{"formula": "GaSb", "sg": "F-43m, no. 216", "case": "hydrostatic tensile loading", "xc": "DFT (PBEsol)", "hydrostatic tensile stress (at 12% mean linear strain) [GPa]": 7.70, "hydrostatic tensile stress (at 14% mean linear strain) [GPa]": 7.81, "hydrostatic tensile stress (at 16% mean linear strain) [GPa]": 7.77, "hydrostatic tensile stress (at 18% mean linear strain) [GPa]": 7.63}
{"formula": "CoAl", "sg": "Pm-3m, no. 221", "case": "hydrostatic tensile loading", "xc": "DFT (r2SCAN)", "remark": "run without spin, though a magnetic state lies lower at the highest stress", "hydrostatic tensile stress (at 12% mean linear strain) [GPa]": 32.8, "hydrostatic tensile stress (at 14% mean linear strain) [GPa]": 33.7, "hydrostatic tensile stress (at 16% mean linear strain) [GPa]": 33.9, "hydrostatic tensile stress (at 18% mean linear strain) [GPa]": 33.7, "hydrostatic tensile stress (at 20% mean linear strain) [GPa]": 33.1}
{"formula": "Co", "sg": "P63/mmc", "case": "in hydrostatic tension", "xc": "DFT (PBEsol)", "hydrostatic tensile stress (at 0.8% mean linear strain) [GPa]": 5.49, "hydrostatic tensile stress (at 2% mean linear strain) [GPa]": 12.6, "hydrostatic tensile stress (at 4% mean linear strain) [GPa]": 21.6, "hydrostatic tensile stress (at 6% mean linear strain) [GPa]": 27.9}
{"formula": "ZnO", "sg": "P63mc, no. 186", "case": "wurtzite, under hydrostatic tensile stress", "xc": "DFT (r2SCAN)", "hydrostatic tensile stress (at 10.2% mean linear strain) [GPa]": 22.9}